Relaxed structures from a DFT study of these cases:
- an N vacancy with added H near the interface of Al2SiO5 on GaN(0001)
- an N vacancy near the interface of Al2SiO5 on GaN(0001)

They can include metastable forms and reference structures, such as a clean host or a free molecule. Learned potentials proposed many of the starting structures, and made any amorphous part.

A periodic cell (Al30Ga75H5N74O76Si15), relaxed in HSE06:
275
Lattice="11.4785 0 0 -0.4415 11.47 0 0.5053 -0.5656 23.5528" pbc="T T T"
N 11.222 4.782 0.016
N 4.927 6.294 0.014
N 1.01 10.049 0.038
N 3.571 0.928 0.056
N 0.471 1.654 0.082
N 8.066 5.555 0.102
N 10.356 7.813 0.05
N 7.226 8.605 0.092
N 9.386 10.852 0.078
N 2.675 4.003 0.154
Ga 8.463 0.71 0.505
Ga 5.374 1.5 0.513
Ga 7.572 3.727 0.556
Ga 4.499 4.52 0.618
Ga 9.871 6.012 0.638
Ga 6.677 6.821 0.65
Ga 5.825 9.825 0.595
Ga 2.793 10.555 0.625
Ga 2.233 2.208 0.718
Ga 10.697 3.013 0.658
Ga 3.599 7.508 0.681
Ga 0.694 8.201 0.71
Ga 8.971 9.051 0.715
Ga -0.315 11.341 0.708
Ga 1.448 5.372 0.76
N 8.473 0.676 2.487
N 5.396 1.442 2.494
N 7.6 3.731 2.526
N 2.295 2.187 2.639
N 10.69 2.974 2.604
N 4.513 4.495 2.588
N 9.826 6.033 2.595
N 6.722 6.8 2.604
N 3.637 7.56 2.644
N 8.954 9.085 2.637
N 5.841 9.877 2.553
N 2.755 10.612 2.581
N -0.339 11.366 2.631
N 1.427 5.273 2.697
N 0.564 8.322 2.651
Ga 6.718 0.184 3.18
Ga 3.645 0.92 3.214
Ga 8.912 2.457 3.179
Ga 5.838 3.222 3.18
Ga 2.76 3.98 3.243
Ga 8.047 5.516 3.196
Ga 4.962 6.273 3.227
Ga 7.161 8.588 3.211
Ga 4.084 9.35 3.226
Ga 9.356 10.884 3.223
Ga 0.527 1.69 3.256
Ga 11.131 4.754 3.253
Ga 1.886 7.055 3.298
Ga 10.274 7.808 3.258
Ga 1.001 10.108 3.26
N 6.724 0.177 5.141
N 8.927 2.455 5.137
N 5.84 3.222 5.138
N 3.636 0.925 5.171
N 0.539 1.687 5.203
N 2.753 3.976 5.193
N 11.139 4.749 5.193
N 8.05 5.517 5.154
N 4.956 6.279 5.174
N 1.874 7.058 5.233
N 10.268 7.822 5.202
N 7.16 8.589 5.166
N 4.076 9.352 5.179
N 0.991 10.119 5.206
N 9.368 10.883 5.171
Ga 11.573 -0.095 5.838
Ga 8.487 0.682 5.798
Ga 5.398 1.448 5.789
Ga 2.312 2.197 5.826
Ga 10.687 2.965 5.8
Ga 7.603 3.728 5.775
Ga 4.52 4.498 5.798
Ga 1.433 5.26 5.814
Ga 9.816 6.03 5.795
Ga 6.719 6.796 5.785
Ga 3.652 7.564 5.821
Ga 0.555 8.34 5.847
Ga 8.926 9.096 5.804
Ga 5.838 9.864 5.804
Ga 2.757 10.617 5.84
N 8.499 0.682 7.748
N 5.388 1.455 7.734
N 10.698 2.968 7.748
N 7.606 3.726 7.728
N 4.51 4.503 7.745
N 9.831 6.033 7.734
N 6.712 6.794 7.732
N 11.566 -0.1 7.802
N 2.307 2.195 7.791
N 1.438 5.266 7.758
N 3.653 7.56 7.762
N 0.568 8.356 7.796
N 8.931 9.091 7.756
N 5.831 9.865 7.756
N 2.751 10.612 7.8
Ga 8.054 5.526 8.317
Ga 6.721 0.191 8.353
Ga 3.647 0.919 8.416
Ga 0.526 1.69 8.399
Ga 8.938 2.466 8.38
Ga 5.83 3.239 8.37
Ga 2.756 3.997 8.396
Ga 11.152 4.753 8.361
Ga 4.952 6.276 8.408
Ga 1.893 7.053 8.389
Ga 10.273 7.82 8.367
Ga 7.159 8.576 8.371
Ga 4.074 9.325 8.437
Ga 9.35 10.863 8.43
Ga 0.992 10.137 8.476
N 8.075 5.539 10.24
N 6.715 0.221 10.276
N 8.952 2.485 10.339
N 5.822 3.257 10.314
N 11.167 4.749 10.308
N 1.899 7.05 10.317
N 10.307 7.806 10.301
N 7.145 8.564 10.308
N 3.647 0.917 10.38
N 0.509 1.688 10.361
N 2.743 4 10.362
N 4.945 6.254 10.363
N 4.072 9.298 10.389
N 9.31 10.853 10.407
N 0.982 10.173 10.484
Ga 5.411 1.461 10.945
Ga 2.293 2.201 10.884
Ga 7.603 3.787 10.861
Ga 1.433 5.297 10.945
Ga 9.832 6.034 10.85
Ga 6.723 6.773 10.892
Ga 0.583 8.321 10.926
Ga 5.847 9.879 10.903
Ga 11.487 -0.067 11.045
Ga 8.443 0.71 10.967
Ga 10.703 3 10.972
Ga 4.505 4.5 11.031
Ga 8.912 9.013 11.005
Ga 3.639 7.517 11.103
Ga 2.817 10.597 11.109
H 9.031 8.643 12.487
O 6.015 10.329 12.615
O 2.247 2.081 12.746
O 7.576 3.826 12.708
O 9.791 5.658 12.693
O 6.858 6.412 12.678
O 0.968 8.201 12.726
O 8.351 1.086 12.834
O 5.467 1.813 12.806
O 1.18 5.457 12.841
O 11.087 0.375 12.894
O 11.113 3.154 12.873
O 4.179 4.151 12.897
O 3.568 7.075 12.879
O 3.317 10.535 12.876
Al 7.121 2.261 13.425
Al 0.621 1.773 13.501
Al 11.143 4.828 13.469
Al 8.196 5.43 13.504
Al 3.877 2.242 13.593
Al 2.159 6.642 13.768
Al 9.512 0.19 13.885
O 8.158 10.094 13.994
Si 6.475 10.075 14.095
Si 0.571 8.828 14.157
Al 6.38 7.052 14.283
Si 4.306 4.765 14.418
O 1.369 10.198 14.429
Si 2.885 10.83 14.379
O 10.516 8.899 14.461
O 8.152 7.051 14.608
O 5.964 8.652 14.633
O 3.461 0.931 14.688
O 5.574 5.609 14.823
Al 8.858 8.646 14.84
O 8.721 4.501 14.899
O 2.954 5.475 15.046
O 1.162 7.535 15.034
O 7.135 2.402 15.098
O 4.132 3.256 15.119
O 6.515 -0.287 15.164
O 0.777 1.701 15.166
O 11.171 5.247 15.234
O 9.709 0.756 15.465
O 3.587 10.3 15.82
Si 9.758 4.759 16.026
Al 0.091 6.756 16.379
O 8.635 9.256 16.406
Al 1.096 0.882 16.584
Si 6.704 2.437 16.592
Al 5.661 -0.397 16.652
Al 3.714 2.342 16.69
O 5.353 1.494 16.836
O 10.085 3.372 16.849
O 0.789 10.629 16.848
O 1.695 3.493 16.931
Al 2.739 4.955 16.876
Al 9.497 1.337 17.02
O 9.729 6.111 16.965
O 6.575 3.876 17.247
O 2.723 1.001 17.311
O 1.511 6.183 17.26
O 11.205 8.17 17.342
Al 2.686 10.671 17.359
O 7.795 1.619 17.559
O 3.993 6.626 17.555
Al 11.669 3.244 17.707
O 3.971 3.845 17.711
O 6.768 6.745 17.769
Si 8.172 9.697 17.83
O 6.561 10.133 17.777
O 11.303 1.394 17.879
Si 0.429 9.447 17.914
O 2.069 9.076 18.089
O 9.389 -0.287 18.241
Al 2.498 7.354 18.177
O 4.237 10.8 18.196
Al 8.478 6.726 18.256
Si 5.349 6.892 18.489
Al 5.505 4.073 18.601
O 8.491 8.444 18.808
O 11.308 4.07 19.172
O 4.997 8.294 19.235
Al 5.444 10.045 19.219
O 11.304 10.208 19.168
Al 10.78 0.141 19.252
O 8.858 5.315 19.308
Al 7.522 1.746 19.419
O 9.149 2.547 19.496
O 5.318 5.59 19.544
O 6.17 2.829 19.669
Si 9.775 4.088 19.709
O 2.101 6.851 19.722
O 7.067 0.093 19.993
O 10.706 0.897 20.901
O 5.322 10.019 21.092
Si 2.405 6.449 21.19
O 10.119 3.775 21.333
O 11.525 5.97 21.263
O 2.906 9.04 21.267
O 1.728 -0.389 21.363
O 7.638 1.996 21.37
O 1.419 2.615 21.365
O 4.574 2.748 21.446
O 2.256 4.836 21.433
O 9.328 7.365 21.372
O 6.291 7.515 21.4
O 0.191 8.649 21.409
O 7.996 9.858 21.363
Al 9.427 2.121 21.535
Si 6.222 2.976 21.532
O 6.683 4.518 21.524
Al 5.623 5.887 21.531
O 3.989 6.688 21.548
Si 6.719 10.807 21.495
Al 0.424 4.28 21.633
Al 4.57 8.45 21.589
Al 0.847 1.01 21.774
Si 10.847 7.301 21.823
Al 7.87 8.157 21.753
Si 1.502 9.547 21.804
Al 3.014 3.3 21.863
H 1.786 7.135 22.309
H 4.009 0.356 22.592
H 8.537 5.011 22.636
H 9.897 10.21 22.614
N 7.155 -0.347 23.273
N 9.47 1.923 23.441
N 6.301 2.702 23.437
N 4.582 8.708 23.542

A periodic cell (Al30Ga75H5N74O76Si15, charge -1, net moment 1 μB), relaxed in HSE06:
275
Lattice="11.4785 0 0 -0.4415 11.47 0 0.5053 -0.5656 23.5528" pbc="T T T"
N 11.157 4.714 0.006
N 4.882 6.345 0.04
N 1.009 10.075 0.034
N 3.572 0.942 0.065
N 0.466 1.644 0.091
N 8.056 5.566 0.113
N 10.399 7.811 0.061
N 7.248 8.604 0.106
N 9.387 10.848 0.089
N 2.65 4.008 0.166
Ga 8.464 0.702 0.505
Ga 5.373 1.513 0.503
Ga 7.565 3.737 0.563
Ga 4.468 4.553 0.621
Ga 9.885 6.016 0.634
Ga 5.865 9.85 0.599
Ga 2.793 10.554 0.621
Ga 2.227 2.212 0.721
Ga 10.679 2.983 0.67
Ga 6.656 6.832 0.66
Ga 3.523 7.614 0.692
Ga 0.873 8.102 0.703
Ga 9.011 9.031 0.715
Ga -0.306 11.323 0.711
Ga 1.37 5.379 0.76
N 8.478 0.668 2.494
N 5.403 1.439 2.494
N 7.603 3.727 2.536
N 2.298 2.175 2.648
N 10.689 2.957 2.62
N 4.515 4.491 2.597
N 9.833 6.021 2.602
N 6.729 6.795 2.616
N 8.967 9.074 2.644
N 5.857 9.876 2.564
N 2.765 10.605 2.588
N -0.332 11.355 2.641
N 1.428 5.241 2.729
N 3.658 7.555 2.682
N 0.582 8.303 2.663
Ga 6.723 0.182 3.182
Ga 3.65 0.91 3.209
Ga 8.912 2.448 3.183
Ga 5.838 3.219 3.177
Ga 2.761 3.968 3.246
Ga 8.057 5.514 3.195
Ga 4.968 6.27 3.23
Ga 10.298 7.798 3.245
Ga 7.174 8.583 3.21
Ga 4.094 9.343 3.229
Ga 1.01 10.085 3.248
Ga 9.364 10.874 3.221
Ga 0.532 1.676 3.259
Ga 11.135 4.74 3.26
Ga 1.897 7.035 3.297
N 6.729 0.173 5.149
N 8.928 2.447 5.146
N 5.844 3.215 5.143
N 3.642 0.918 5.176
N 0.544 1.679 5.213
N 2.762 3.964 5.207
N 11.138 4.739 5.208
N 8.055 5.51 5.161
N 4.965 6.268 5.187
N 1.881 7.046 5.246
N 10.273 7.814 5.206
N 7.167 8.583 5.173
N 4.084 9.35 5.191
N 0.997 10.111 5.209
N 9.372 10.877 5.177
Ga 11.579 -0.106 5.835
Ga 8.492 0.675 5.799
Ga 5.401 1.442 5.789
Ga 2.317 2.188 5.827
Ga 10.69 2.956 5.802
Ga 7.607 3.723 5.775
Ga 4.526 4.49 5.8
Ga 1.438 5.249 5.809
Ga 9.821 6.025 5.794
Ga 6.725 6.79 5.785
Ga 3.658 7.557 5.815
Ga 0.562 8.331 5.84
Ga 8.934 9.087 5.801
Ga 5.844 9.858 5.804
Ga 2.761 10.61 5.837
N 5.39 1.45 7.74
N 7.608 3.721 7.733
N 9.834 6.029 7.74
N 6.716 6.79 7.738
N 11.569 -0.106 7.806
N 8.502 0.677 7.754
N 2.309 2.188 7.799
N 10.7 2.961 7.755
N 4.514 4.498 7.753
N 1.44 5.259 7.762
N 3.657 7.555 7.764
N 0.571 8.351 7.799
N 8.935 9.088 7.76
N 5.836 9.861 7.761
N 2.753 10.607 7.804
Ga 8.056 5.522 8.316
Ga 6.724 0.186 8.354
Ga 3.649 0.913 8.417
Ga 0.527 1.683 8.399
Ga 8.94 2.461 8.38
Ga 5.832 3.234 8.37
Ga 2.758 3.991 8.393
Ga 11.155 4.747 8.358
Ga 4.955 6.272 8.405
Ga 1.896 7.047 8.382
Ga 10.276 7.816 8.365
Ga 7.163 8.573 8.37
Ga 4.077 9.32 8.432
Ga 9.353 10.859 8.431
Ga 0.994 10.131 8.474
N 8.075 5.537 10.242
N 6.717 0.219 10.28
N 8.952 2.481 10.343
N 5.823 3.253 10.316
N 11.168 4.747 10.31
N 1.9 7.047 10.316
N 10.306 7.805 10.303
N 7.146 8.562 10.31
N 3.646 0.913 10.386
N 0.508 1.684 10.366
N 2.745 3.997 10.362
N 4.946 6.251 10.364
N 4.074 9.294 10.386
N 9.311 10.852 10.413
N 0.981 10.169 10.489
Ga 9.832 6.032 10.847
Ga 5.409 1.459 10.945
Ga 2.293 2.199 10.882
Ga 7.604 3.784 10.858
Ga 1.436 5.295 10.942
Ga 6.723 6.771 10.89
Ga 0.584 8.317 10.924
Ga 5.848 9.876 10.902
Ga 8.443 0.708 10.973
Ga 10.704 2.998 10.971
Ga 4.506 4.497 11.029
Ga 8.912 9.011 11.007
Ga 11.487 -0.07 11.051
Ga 3.641 7.516 11.099
Ga 2.818 10.59 11.107
H 9.024 8.645 12.49
O 6.015 10.327 12.614
O 2.238 2.095 12.745
O 7.572 3.829 12.705
O 9.79 5.663 12.692
O 6.857 6.416 12.679
O 0.956 8.189 12.727
O 8.345 1.092 12.841
O 5.46 1.815 12.804
O 1.183 5.457 12.838
O 11.08 0.382 12.902
O 11.107 3.157 12.874
O 4.178 4.153 12.896
O 3.564 7.082 12.876
O 3.319 10.494 12.871
Al 7.111 2.267 13.425
Al 0.618 1.78 13.501
Al 11.144 4.832 13.463
Al 8.194 5.433 13.499
Al 3.869 2.246 13.595
Al 2.154 6.65 13.766
Al 9.505 0.201 13.9
O 8.152 10.103 13.999
Si 6.469 10.079 14.099
Si 0.56 8.826 14.155
Al 6.378 7.052 14.285
Si 4.297 4.767 14.417
O 1.355 10.2 14.409
Si 2.879 10.818 14.367
O 10.506 8.902 14.459
O 8.149 7.056 14.608
O 5.964 8.653 14.635
O 3.446 0.917 14.655
O 5.57 5.607 14.819
Al 8.85 8.653 14.846
O 8.718 4.503 14.892
O 2.955 5.495 15.042
O 1.153 7.54 15.036
O 7.103 2.414 15.095
O 4.107 3.262 15.121
O 6.499 -0.281 15.162
O 0.769 1.711 15.169
O 11.175 5.246 15.227
O 9.7 0.767 15.482
O 3.573 10.297 15.813
Si 9.761 4.758 16.016
Al 0.086 6.755 16.387
O 8.63 9.276 16.405
Al 1.063 0.845 16.566
Si 6.667 2.444 16.59
Al 5.644 -0.364 16.653
Al 3.641 2.385 16.718
O 5.305 1.516 16.826
O 10.102 3.364 16.816
O 0.771 10.6 16.824
O 1.752 3.495 16.909
Al 2.776 5.001 16.892
O 9.729 6.111 16.95
Al 9.476 1.362 17.039
O 6.566 3.886 17.244
O 2.691 0.99 17.295
O 1.507 6.189 17.264
O 11.193 8.162 17.353
Al 2.674 10.669 17.351
O 7.755 1.61 17.544
O 3.973 6.6 17.533
Al 11.702 3.237 17.662
O 3.976 3.865 17.733
O 6.766 6.743 17.735
Si 8.167 9.711 17.833
O 6.557 10.154 17.78
O 11.311 1.394 17.866
Si 0.416 9.442 17.918
O 2.059 9.081 18.091
O 9.384 -0.274 18.243
Al 8.471 6.723 18.249
Al 2.499 7.363 18.19
O 4.225 10.813 18.189
Si 5.347 6.882 18.462
Al 5.512 4.084 18.611
O 8.481 8.444 18.794
O 11.317 4.08 19.109
O 4.975 8.293 19.161
Al 5.427 10.029 19.2
O 11.29 10.221 19.157
Al 10.772 0.159 19.259
O 8.861 5.303 19.28
Al 7.53 1.771 19.424
O 9.169 2.538 19.405
O 5.321 5.605 19.527
O 6.169 2.843 19.671
Si 9.791 4.073 19.661
O 2.093 6.86 19.727
O 7.102 0.127 20.015
O 10.696 0.906 20.908
O 5.337 10.017 21.049
Si 2.402 6.44 21.192
O 1.714 -0.385 21.335
O 10.127 3.759 21.282
O 11.531 5.959 21.271
O 2.914 9.067 21.276
O 7.665 2.077 21.354
O 1.419 2.61 21.367
O 4.576 2.759 21.448
O 2.264 4.824 21.401
O 9.344 7.363 21.379
O 6.292 7.534 21.398
O 0.204 8.644 21.401
O 8.004 9.845 21.359
Si 6.221 3.006 21.542
O 6.656 4.554 21.532
O 3.985 6.716 21.528
Si 6.732 10.801 21.485
Al 9.437 2.126 21.569
Al 5.604 5.922 21.58
Al 4.568 8.48 21.631
Al 0.422 4.27 21.653
Al 0.847 1.009 21.785
Si 10.866 7.298 21.845
Al 7.883 8.148 21.769
Si 1.501 9.56 21.817
Al 3.012 3.3 21.877
H 1.789 7.133 22.305
H 4.005 0.365 22.6
H 8.528 5.025 22.647
H 9.903 10.203 22.625
N 7.169 -0.322 23.254
N 6.291 2.727 23.44
N 9.452 1.915 23.457
N 4.65 8.788 23.536

A periodic cell (Al30Ga75H5N74O76Si15, charge -2), relaxed in HSE06:
275
Lattice="11.4785 0 0 -0.4415 11.47 0 0.5053 -0.5656 23.5528" pbc="T T T"
N 1.015 10.115 0.014
N 3.582 0.956 0.072
N 0.474 1.644 0.094
N 8.059 5.566 0.126
N 4.875 6.387 0.085
N 10.393 7.816 0.056
N 7.266 8.594 0.114
N 9.393 10.849 0.103
N 2.634 4.027 0.191
Ga 8.471 0.692 0.515
Ga 5.385 1.519 0.483
Ga 7.566 3.745 0.577
Ga 4.45 4.579 0.634
Ga 9.908 6.023 0.629
Ga 5.911 9.874 0.596
Ga 2.789 10.544 0.614
Ga 2.234 2.223 0.725
Ga 10.682 2.961 0.69
Ga 6.664 6.835 0.683
Ga 3.511 7.714 0.709
Ga 1.012 7.944 0.709
Ga 9.036 9.022 0.716
Ga -0.289 11.316 0.705
Ga 1.301 5.413 0.766
N 8.491 0.662 2.507
N 5.419 1.437 2.49
N 10.701 2.944 2.64
N 7.614 3.724 2.552
N 4.527 4.488 2.611
N 9.848 6.01 2.609
N 6.75 6.79 2.637
N 5.88 9.875 2.571
N 2.784 10.599 2.592
N -0.317 11.346 2.645
N 2.311 2.164 2.656
N 3.693 7.554 2.729
N 0.607 8.283 2.675
N 8.984 9.066 2.653
N 1.442 5.214 2.771
Ga 6.735 0.18 3.186
Ga 3.664 0.902 3.202
Ga 8.922 2.441 3.189
Ga 5.848 3.215 3.178
Ga 8.077 5.511 3.201
Ga 4.986 6.267 3.243
Ga 10.326 7.788 3.234
Ga 7.193 8.581 3.214
Ga 4.113 9.342 3.236
Ga 1.028 10.063 3.23
Ga 9.382 10.865 3.22
Ga 0.547 1.663 3.262
Ga 2.772 3.956 3.253
Ga 11.15 4.731 3.27
Ga 1.921 7.017 3.301
N 6.739 0.17 5.157
N 3.653 0.913 5.179
N 0.554 1.673 5.223
N 8.937 2.442 5.157
N 5.856 3.208 5.151
N 2.778 3.953 5.225
N 11.143 4.731 5.225
N 8.066 5.506 5.174
N 4.982 6.259 5.208
N 10.283 7.809 5.21
N 7.178 8.581 5.184
N 4.099 9.352 5.206
N 1.009 10.106 5.209
N 9.382 10.872 5.183
N 1.894 7.039 5.262
Ga 11.591 -0.114 5.832
Ga 8.502 0.669 5.8
Ga 5.409 1.437 5.79
Ga 2.329 2.18 5.828
Ga 10.699 2.949 5.805
Ga 7.616 3.719 5.776
Ga 4.538 4.483 5.806
Ga 1.449 5.242 5.804
Ga 9.832 6.023 5.797
Ga 6.737 6.787 5.79
Ga 3.671 7.554 5.811
Ga 0.574 8.325 5.832
Ga 8.947 9.082 5.8
Ga 5.856 9.856 5.809
Ga 2.769 10.607 5.835
N 5.396 1.446 7.746
N 7.614 3.719 7.739
N 9.839 6.028 7.747
N 6.724 6.791 7.748
N 11.573 -0.11 7.81
N 8.507 0.674 7.76
N 2.314 2.183 7.806
N 10.705 2.956 7.763
N 4.521 4.495 7.762
N 1.446 5.256 7.766
N 3.664 7.555 7.768
N 0.575 8.35 7.801
N 8.94 9.086 7.766
N 5.845 9.861 7.77
N 2.757 10.605 7.81
Ga 8.062 5.521 8.316
Ga 6.731 0.185 8.359
Ga 3.653 0.91 8.417
Ga 0.532 1.678 8.399
Ga 8.944 2.458 8.382
Ga 5.838 3.231 8.37
Ga 2.762 3.989 8.389
Ga 11.161 4.745 8.354
Ga 4.96 6.272 8.403
Ga 1.901 7.047 8.377
Ga 10.282 7.816 8.364
Ga 7.17 8.574 8.376
Ga 4.084 9.319 8.43
Ga 9.358 10.857 8.432
Ga 0.998 10.127 8.473
N 8.074 5.537 10.244
N 6.72 0.221 10.287
N 8.952 2.48 10.348
N 5.824 3.252 10.316
N 11.169 4.747 10.31
N 1.899 7.051 10.315
N 10.305 7.807 10.305
N 7.148 8.565 10.32
N 3.646 0.913 10.387
N 0.507 1.681 10.37
N 2.744 3.997 10.36
N 4.945 6.253 10.366
N 4.078 9.297 10.387
N 9.309 10.854 10.417
N 0.979 10.169 10.494
Ga 9.833 6.033 10.841
Ga 5.409 1.459 10.944
Ga 2.292 2.2 10.878
Ga 7.603 3.784 10.855
Ga 1.437 5.297 10.936
Ga 6.722 6.773 10.888
Ga 0.582 8.317 10.926
Ga 5.848 9.88 10.913
Ga 8.444 0.71 10.985
Ga 10.704 2.999 10.967
Ga 4.506 4.498 11.022
Ga 8.916 9.014 11.013
Ga 11.483 -0.071 11.056
Ga 3.639 7.519 11.096
Ga 2.816 10.59 11.1
H 9.038 8.664 12.499
O 6.005 10.345 12.626
O 2.229 2.104 12.741
O 7.563 3.835 12.701
O 9.783 5.668 12.687
O 6.849 6.421 12.678
O 0.922 8.182 12.738
O 5.453 1.819 12.801
O 1.177 5.463 12.83
O 11.061 0.386 12.906
O 8.338 1.103 12.855
O 11.101 3.162 12.872
O 4.174 4.158 12.886
O 3.546 7.1 12.875
O 3.31 10.487 12.864
Al 7.1 2.278 13.428
Al 0.609 1.78 13.493
Al 11.14 4.838 13.454
Al 8.186 5.441 13.491
Al 3.863 2.254 13.589
Al 2.137 6.663 13.764
Al 9.491 0.217 13.93
O 8.14 10.113 14.009
Si 6.457 10.084 14.11
Si 0.537 8.832 14.164
Al 6.369 7.053 14.285
Si 4.278 4.773 14.408
O 1.328 10.216 14.384
Si 2.858 10.822 14.352
O 10.487 8.912 14.491
O 3.436 0.92 14.639
O 8.139 7.065 14.605
O 5.948 8.653 14.628
O 5.552 5.613 14.812
O 8.694 4.507 14.882
Al 8.829 8.663 14.868
O 2.934 5.499 15.02
O 1.141 7.552 15.047
O 7.057 2.417 15.095
O 4.086 3.269 15.111
O 6.485 -0.293 15.19
O 0.75 1.683 15.158
O 11.162 5.253 15.212
O 9.677 0.775 15.518
O 3.539 10.29 15.794
Si 9.747 4.757 15.996
Al 11.55 6.748 16.399
O 8.559 9.287 16.417
Al 0.998 0.79 16.548
Si 6.615 2.431 16.592
Al 5.602 -0.337 16.663
Al 3.554 2.382 16.698
O 5.242 1.51 16.814
O 10.104 3.353 16.759
O 1.759 3.481 16.833
O 0.723 10.549 16.801
Al 2.773 5.004 16.883
O 9.709 6.106 16.932
Al 9.438 1.398 17.079
O 6.508 3.872 17.244
O 2.633 0.956 17.264
O 1.492 6.181 17.267
Al 2.622 10.644 17.323
O 11.147 8.139 17.374
O 7.692 1.589 17.538
O 3.943 6.527 17.459
Al 11.709 3.221 17.598
O 3.924 3.823 17.746
O 6.756 6.741 17.709
O 6.525 10.159 17.849
O 11.307 1.387 17.854
Si 0.38 9.417 17.929
Si 8.143 9.719 17.864
O 2.028 9.057 18.076
O 9.371 -0.274 18.247
Al 8.458 6.715 18.249
Al 2.517 7.348 18.191
O 4.171 10.785 18.17
Si 5.316 6.8 18.403
Al 5.455 4.032 18.621
O 8.463 8.434 18.798
O 11.338 4.114 19.013
O 4.845 8.203 19.066
Al 5.312 9.885 19.136
O 9.214 2.551 19.233
O 11.264 10.226 19.151
Al 10.75 0.171 19.273
O 8.871 5.293 19.258
Al 7.577 1.84 19.448
O 5.276 5.566 19.476
Si 9.826 4.064 19.593
O 6.157 2.833 19.684
O 2.108 6.86 19.729
O 7.313 0.247 20.139
O 10.69 0.931 20.918
O 5.404 10.014 20.936
O 10.176 3.736 21.204
Si 2.396 6.448 21.205
O 1.697 -0.373 21.29
O 7.754 2.302 21.337
O 11.571 5.964 21.283
O 2.94 9.128 21.266
O 1.439 2.616 21.366
O 2.282 4.831 21.407
O 9.361 7.331 21.356
O 6.289 7.555 21.383
O 0.221 8.644 21.388
O 8.048 9.799 21.381
O 4.589 2.804 21.465
O 6.619 4.624 21.529
O 3.984 6.753 21.524
Si 6.801 10.787 21.462
Al 9.475 2.149 21.646
Si 6.235 3.067 21.55
Al 0.437 4.269 21.671
Al 5.578 5.972 21.677
Al 4.576 8.523 21.656
Al 0.86 1.02 21.787
Al 7.902 8.112 21.777
Si 1.506 9.582 21.819
Al 3.021 3.316 21.902
Si 10.88 7.301 21.854
H 1.813 7.181 22.311
H 4.006 0.372 22.609
H 9.901 10.197 22.639
H 8.524 5.033 22.66
N 7.197 -0.307 23.232
N 6.294 2.751 23.443
N 9.449 1.906 23.499
N 11.614 4.095 23.546
N 4.717 8.87 23.516
